First-principles data

r2SCAN predicts that orthorhombic BiCdS2Cl (Pnma, no. 62) (300 K) has a median mean free path Λ of thermal energy carriers of 16 nm, a median heat-carrier speed of 1.5 km s⁻¹ and a median lifetime of heat-carrying phonons of 11 ps.

r2SCAN+U predicts that orthorhombic NiTi2O5 (Cmcm, no. 63) (600 K) has a cutoff frequency for 50% of the phonon heat transport of 70 cm-1 and a cutoff frequency for 90% of the phonon heat transport of 310 cm-1.

r2SCAN predicts that Y3InO6 (R-3) has a Frohlich parameter (hole) of 5.6 and a Fröhlich α for electrons of 1.7.

HSE06 gives S 2p3/2 in orthorhombic BaTeS3 (Pnma, no. 62) an E_B measured from E_VBM of 160.02 eV.

r2SCAN predicts that La6NiGe2S14 (P3) has an average second-order on-site IFC of La atoms of 117 N/m, an average second-order on-site IFC of Ni atoms of 60 N/m, an average second-order on-site IFC of Ge atoms of 269 N/m and an average second-order on-site IFC of S atoms of 114 N/m.

HSE06 predicts that tetragonal SrGaAlTe4 (P4/nbm, no. 125) has an ion-clamped dielectric constant of 7.11, an index of refraction of 2.67, a refractive index anisotropy (Δn) of 0.322, a R (below E_g) of 0.207 and an electronic polarizability of 36.7 Å³ per formula unit.

r2SCAN+U predicts that triclinic MgAl2VO6 (P1, no. 1) has a ferroelectric switching barrier (upper bound) of 242 meV atom⁻¹.

r2SCAN gives monoclinic lithium triniobate (C2/c, no. 15) (300 K) a κ_ph ∥ a of 2.5 W/(m K), a LTC along the b-axis of 2.1 W/(m K) and a LTC along the c-axis of 3.1 W/(m K).

r2SCAN gives orthorhombic Li2B2S5 (Cmcm, no. 63) a u_rms(S) along a at 298 K of 0.139 Å, a b-axis RMS displacement of S at 298 K of 0.130 Å and a root mean square atomic displacement (S, ∥ c, 298 K) of 0.152 Å.

HSE06 + spin-orbit coupling predicts that orthorhombic titanium trisulfide (Cmcm, no. 63) has a conductivity-to-relaxation-time ratio (undoped, a direction, 600 K) of 0.00036 ×10¹⁸ per Ω m s, a conductivity-to-relaxation-time ratio (undoped, a direction, 900 K) of 0.015 ×10¹⁸ per Ω m s, a b-axis electrical conductivity per relaxation time σ/τ of the undoped material at 600 K of 6.9e-05 ×10¹⁸ per Ω m s, a b-axis electrical conductivity per relaxation time σ/τ of the undoped material at 900 K of 0.0026 ×10¹⁸ per Ω m s, an intrinsic σ/τ along c at 600 K of 0.00049 ×10¹⁸ per Ω m s and an intrinsic σ/τ along c at 900 K of 0.025 ×10¹⁸ per Ω m s.

r2SCAN+rVV10 gives AsP5 (Cm) (remark: without LO-TO splitting) a top zone-centre optical mode of 478 cm-1.

r2SCAN gives cubic copper(III) oxide (Ia-3, no. 206) an average second-order on-site IFC of Cu atoms of 273 N/m and an average second-order on-site IFC of O atoms of 180 N/m.

r2SCAN+rVV10 predicts that hexagonal La3CuSnSe7 (P6_3, no. 173) (600 K) has a phonon thermal conductivity (κ_ph) of 0.72 W/(m K), an isotopically pure lattice thermal conductivity of 0.72 W/(m K), a lattice thermal conductivity including grain-boundary scattering (100 nm grains) of 0.61 W/(m K), a phononic thermal diffusivity of 0.46 mm²/s, a volumetric heat capacity at constant volume of 1.57 MJ/(m³ K) and a heat-capacity-weighted mean anharmonic linewidth relative to frequency (%) of 4.8.

r2SCAN+rVV10 predicts that rhombohedral Tb7MnBr12 (R-3, no. 148) (remark: may be too low, without LO-TO splitting) has a frequency of the highest phonon mode of 229 cm-1.

HSE06 predicts that holes in KNdPdO3 (C2/m) has a thermoelectric power at 600 K and a carrier density of 1e+18 cm⁻³ of 780 uV/K, a thermoelectric power at 600 K and a carrier density of 1e+19 cm⁻³ of 582 uV/K, a thermoelectric power at 600 K and a carrier density of 1e+20 cm⁻³ of 384 uV/K and a thermoelectric power at 600 K and a carrier density of 1e+21 cm⁻³ of 185 uV/K.

r2SCAN+rVV10 gives orthorhombic Ba2MgP2 (Cmc2_1, no. 36) a u_rms(P) along a at 298 K of 0.092 Å, a b-axis RMS displacement of P at 298 K of 0.102 Å and a root mean square atomic displacement (P, ∥ c, 298 K) of 0.103 Å.